Calculated properties

Calculations on an excess fluorine atom in a-W64B20N16 (in one simulation cell, at the energetically most favorable site, 2.12, 2.25 and 2.39 Å from neighboring W atoms) with r2SCAN (remark: a most stable site has a host atom moved to another place, and a lower one may have been missed; a learned potential made the glass) yield a ν_min of the three F modes (host fixed) of 225 cm-1, a second-highest of the three vibrational frequencies of F in the frozen host of 244 cm-1 and a ν_max of the three F modes (host fixed) of 409 cm-1.
Calculations on the CHCCCO adsorbate on Ir(100) with RPBE//rev-vdW-DF2 (remark: the same calculation in rev-vdW-DF2 missed its lab check) yield an E_form (ref. CH4(g), H2O(g), H2(g)) of 6.32 eV.
Calculations on a defect complex of an O vacancy and 2 N substituted for 2 adjoining O in the vicinity of the a-SiO2–a-InGaZnO4 interface (structural model 2) (6.6 angstroms inside the InGaZnO4 (amorphous) from interface 1) with HSE06 (remark: one site in one model; a nearby site is lower; a lower state of another sort isn't counted; a lower structure may be missing; involves a charge at which two N have bonded as N2 or its anion; includes a wider rearrangement of the stack; an unsure charge correction; not checked against measurements) yield a passivation energy E_pass with N2 and O2 molecules as atom reservoirs, negative for exothermic, at mid-gap EF of amorphous InGaZnO4 of 0.08 eV.
With r2SCAN with semicore states, we obtain for an In atom (bonded to 6 O at 2.10 to 2.47 Å) in amorphous In-Ga-Zn oxide (In:Ga:Zn = 1:1:2) (defect-free, quenched sample 7) (remark: such values missed their lab check, which had only other elements; a learned potential made the glass) a ¹¹⁵In nuclear quadrupole coupling constant (C_Q) of 280 MHz.
With PBEsol ΔSCF on HSE06 geometries, we obtain for an added In atom (bonded to 5 O at 2.00 to 2.30 Å; 0.6 Å into the amorphous HfO2 from the interface) at In on Hf's site (charge -1; 0.6 Å into the amorphous HfO2 from the interface) in a stack of amorphous HfO2 on amorphous InGaZn4O7 (remark: atoms' shifts narrowly missed their lab check; one small model of the interface; includes this model's interface dipole) an In 3d chemical shift from the average binding energy in the bulk-like region of the amorphous InGaZn4O7 in the absence of the defect of -0.61 eV, an initial-state part of ΔEB(In 3d) w.r.t. the mean EB of interior sites in amorphous InGaZn4O7 with the defect absent of -0.68 eV and a final-state term in ΔEB(In 3d), taking the interior mean of the defect-free amorphous InGaZn4O7 as zero of 0.07 eV.
Calculations on the Cd_Ga-Cd_Ga complex in GaN (charge -1, spin 1/2, about Cs symmetry, nucleus: Ga with 4 N at 1.90 to 1.96 Å, 3.09 Å from the atom with the most spin) with r2SCAN on HSE06 geometries (remark: the isotropic part lacks core polarization; in a test radical the isotropic part was over 25% off the all-electron value) yield an A_iso(⁶⁹Ga) of -17.3 MHz and a ⁶⁹Ga anisotropic hyperfine parameter b (A∥ = a + 2b) of -0.40 MHz.
Calculations on the reaction Rh(acac)(cod)* → Rh(CH3C(O)CHC(CH2)O)(cod)* + H* on Rh(111) precovered with 23.5 B per nm² (1.57 nm² cell, acac: acetylacetonate, cod: 1,5-cyclooctadiene) with harmonic transition-state theory on optB88-vdW//rev-vdW-DF2 (remark: the same calculation in rev-vdW-DF2 missed its lab check on clean surfaces' barriers; the layer has a lower arrangement that the search missed; the surface itself rearranges; the search may have missed a lower arrangement of the layer; may be too fast, as any rise to the separated fragments isn't counted) yield a log₁₀ of the surface reaction probability per collision from the gas phase at 300 °C of 0.0.
With LAK ΔSCF on r2SCAN geometries, we obtain for a Ga atom (neighbours O at 1.84, 1.92, 1.95 and 2.09 Å; H at 1.63 Å; nearest metal Ga at 3.02 Å; 1.63 Å from the defect) at an O vacancy holding two H (charge 0; as two H on metals; the missing O was bonded to 2 In and 1 Ga; nearest metals Ga at 1.7 Å, In at 2.2 Å, In at 2.2 Å, In at 3.6 Å and Ga at 3.7 Å) in amorphous In-Ga oxide (In:Ga = 1:1) (remark: not checked against measurements; a learned potential made the glass) a gallium 2p core-level binding energy minus its mean value in the film without defects of -0.21 eV.
Calculations on the Sb_Si-Se_Si complex in Si (S = 1/2 center, net charge 0, symmetry ~C3v) with DD-PBE0 on HSE06 geometries (remark: probably depends on the cell's size) yield a total spin population on the Sb atoms of 0.01 electrons, a total spin population on the Se atoms of 0.03 electrons and a total spin population on the Si atoms of 0.96 electrons.
With r2SCAN, we obtain for a Zn atom (neighbours O at 1.83, 1.93 and 1.95 Å; nearest metal Zn at 2.93 Å; 2.17 Å from the defect) at an O vacancy (charge +2; the missing O was bonded to 2 Ga and 1 Zn; nearest metals Zn at 2.2 Å, Ga at 2.9 Å, Ga at 3.4 Å, Ga at 3.4 Å and Zn at 3.4 Å) in non-crystalline Ga-Zn oxide of metal composition Ga:Zn = 2:1 (remark: such values missed their lab check; a learned potential made the glass; includes a lasting rearrangement of the glass) a ⁶⁷Zn quadrupolar coupling constant C_Q of 53.0 MHz and a quadrupolar asymmetry parameter ηQ of 0.31.
Calculations on a Zn atom (bonded to 4 O; 3.29 Å from the defect) at interstitial H (charge +1; as a hydroxyl; nearest metals Zn at 2.4 Å, Zn at 2.4 Å, Zn at 2.5 Å, Zn at 2.5 Å and Zn at 2.7 Å) in non-crystalline Ga-Zn oxide of metal composition Ga:Zn = 1:5 with r2SCAN (remark: not checked against measurements; a learned potential made the glass; without the cell's charged background, about 0.2 eV higher per unit of positive charge; with the core hole its sign may differ) yield an initial-state chemical shift of the Zn 1s binding energy from its mean in the defect-free film of -0.02 eV and an initial-state ΔBE(Zn 1s) vs. the same atom without the defect of 0.13 eV.
With HSE06, we obtain for Al on Si's site next to Zr on Si's site in α-quartz SiO2 [P3221] (in its lowest form at each charge) (remark: the pair may not be bound; not checked against measurements) a change in charged-state formation energy at EF = VBM, q = -1, hydrostatic ΔV/V = -1.5% of 97 meV, a change in charged-state formation energy at EF = VBM, q = -1, hydrostatic ΔV/V = +1.5% of -95 meV, a change in defect formation energy at -2% biaxial strain in the (001) plane for charge state -1, with the Fermi level at the VBM of 258 meV, a change in defect formation energy at +2% biaxial strain in the (001) plane for charge state -1, with the Fermi level at the VBM of -255 meV, a formation energy at -1% strain under [100] uniaxial stress relative to the unstrained crystal, charge state -1, energetically most favourable orientation, Fermi level at the valence band maximum of 16 meV and a formation energy at +1% strain under [100] uniaxial stress relative to the unstrained crystal, charge state -1, energetically most favourable orientation, Fermi level at the valence band maximum of -102 meV.
Calculations on the reaction Mo((CH3)3CN)2(N(CH3)2)2* → Mo((CH3)3CN)2(N(CH3)2)* + N(CH3)2* on Mo(110) precovered with 2.3 (CH3)3CN per nm² (A = 1.75 nm²) with harmonic transition-state theory on RPBE//rev-vdW-DF2 (remark: may be too fast, as any rise to the separated fragments isn't counted) yield a log10 of the reactive sticking probability at 300 °C, assuming no blocking by the layer of -49.2.
Calculations on gaseous AlMe3(PH3) (name: trimethyl(phosphine)aluminium) with binary-encounter-Bethe (BEB) theory on G0W0 levels//ωB97X-D3(BJ) (remark: not checked against measurements) yield an electron-impact total ionization cross section (TICS) at 10 eV of 0.172 Å², an electron-impact total ionization cross section (TICS) at 12 eV of 1.03 Å², an electron-impact total ionization cross section (TICS) at 15 eV of 3.29 Å², an electron-impact total ionization cross section (TICS) at 20 eV of 8.01 Å², an electron-impact total ionization cross section (TICS) at 30 eV of 14.2 Å² and an electron-impact total ionization cross section (TICS) at 50 eV of 18.3 Å².
With rev-vdW-DF2 on r2SCAN+rVV10 geometries, we obtain for the reaction Si-O + CH3OH → Si-OCH3 + H-O of one molecule with one Si-O bond in amorphous carbon-doped silicon oxide (SiCOH) with a methyl/Si molar ratio of one third (represented by Si30C10O55H30) (for the bond with the lowest-energy transition state found) (remark: barely checked against measurements; the glass is a bond-switching model; probably about 0.2 eV too low, to judge by coupled cluster on molecules) a transition-state energy above the molecule's lowest state beside the bond of 0.86 eV.
With harmonic transition-state theory on optB88-vdW//rev-vdW-DF2, we obtain for the reaction Si3H8* → SiH3SiH2SiH2* + H* on Co/Si-terminated CoSi(100) precovered with 4.3 PF3 per nm² (1.17 nm² cell) (remark: the same calculation in rev-vdW-DF2 missed its lab check on clean surfaces' barriers) a log10 kf(200 °C) in s⁻¹ of 11.4, a log10 kf(300 °C) in s⁻¹ of 11.7, a log10 kf(400 °C) in s⁻¹ of 11.9 and a log10 of the reactive sticking probability at 300 °C, assuming no blocking by the layer of 0.0.
Calculations on gaseous XeF (name: xenon monofluoride) with G0W0@ωB97X-D3(BJ)//ωB97X-D3(BJ) (remark: not checked against measurements) yield an ionization energy of occupied level 7, counted from the highest, degenerate levels grouped of 16.6 eV, an ionization energy of occupied level 8, counted from the highest, degenerate levels grouped of 25.1 eV, an ionization energy of occupied level 9, counted from the highest, degenerate levels grouped of 33.9 eV and an ionization energy of occupied level 10, counted from the highest, degenerate levels grouped of 35.9 eV.
Calculations on the product complex of the gas-phase protolysis Cu(iPr-amd) + CH3CH(CH3)OH → Cu(CH3CH(CH3)O) + HiPr-amd (singlet; HiPr-amd: N,N'-diisopropylacetamidine, iPr-amd: N,N'-diisopropylacetamidinate) with r2SCAN-D4//ωB97X-D3(BJ) (remark: not checked against measurements) yield a H − H(separated reactants) at 298 K of -177.2 kJ mol⁻¹.
With HSE06 on r2SCAN geometries, we obtain for a Zn atom (bonded to 5 O; 2.66 Å from the defect) at an O vacancy holding two H (charge 0; as two H on metals; the missing O was bonded to 2 Ga and 1 Zn; nearest metals Ga at 1.8 Å, Ga at 1.9 Å, Zn at 2.4 Å, Zn at 2.6 Å and Ga at 3.4 Å) in non-crystalline Ga-Zn oxide of metal composition Ga:Zn = 1:1 (remark: such values missed their lab check; a learned potential made the glass; includes a lasting rearrangement of the glass) a ⁶⁷Zn quadrupolar coupling constant C_Q of 23.5 MHz.
With r2SCAN molecular dynamics, we obtain for a recoiling B atom in BN (hexagonal BN structure, bonded to 3 N, 192-atom cell at 0 K, at r2SCAN+rVV10's lattice, kicked along [-1 0.31 0.69 0.57], 47° from pointing at a bonded neighbour, on a line that passes 0.8 Å from the N atom 4.0 Å ahead, one trajectory after a recoil of 42.8 eV) a t(E_pot,max) of 68.9 fs, a distance between the recoiling atom and its original site at the time of maximum PE of 3.98 Å, a minimum B–B distance reached in the cell of 1.26 Å, a shortest B-N interatomic distance in the supercell during the trajectory of 0.94 Å and a minimum N–N distance reached in the cell of 1.38 Å.
Calculations on the point defect Mg_Sb in stibnite Sb2S3 (substitutional on Wyckoff letter c (multiplicity 4), sulfur coordination number 6, mean neighbour distance 2.84 Å) with DD-RSH-CAM (remark: this method missed its lab check) yield a transition level ε(1+/1-) measured from the VBM of 0.54 eV and a transition level ε(1+/1-) measured down from the CBM of 1.28 eV.
Calculations on the gas-phase formation of Mo(CH2CHCH2)3Cl and SiH2ClCH2CHCH2 from Mo(CH2CHCH2)4 and SiH2Cl2 via ligand exchange with PW6B95-D3(BJ)//ωB97X-D3(BJ) (remark: not checked against measurements; part of the path wasn't followed, so the barrier may be higher) yield an enthalpy of the singlet transition state relative to the separated reactants at 298 K of 118.9 kJ mol⁻¹.
With TASK on r2SCAN geometries, we obtain for As-substituted CdTe (F-43m, 3.12% As occupancy on the Te site, 4.5×10²⁰ cm⁻³) (periodic doping, neutral charge state, lattice vectors held at pristine r2SCAN+rVV10 values, SOC off) (remark: the same calculation in HSE06 missed its lab check) an increase in the optical gap ΔEg,opt (undoped host, rigid bands, equal hole density) of 0.241 eV, a hole optical mass from rigid-band filling of the pure host to the same carrier concentration of 0.619 m₀ and a rigid-band unscreened plasma energy of the pristine host at equal hole density of 1.00 eV.
With PBEsol, we obtain for the band of the bend of OH bonded to two Hf (the 2nd highest in wavenumber of 4 such; one mode per cell) at the reacting site after the step O-H* + MoO2Cl2 → O-MoO2Cl* + HCl on hydroxylated monoclinic HfO2(001), with 7.6 bridging OH per nm² (1.1 nm² cell) (remark: such values missed their lab check in r2SCAN+rVV10; the product may have lower forms) a wave number (harmonic) of 1166 cm-1.